Task: estimate the PET-OMAD-S (machine-learned potential) result for the (0001) surface of Cu2ZrP2 (P-3m1) (12.2 Å film).
Answer: specific surface energy 0.8 J m⁻²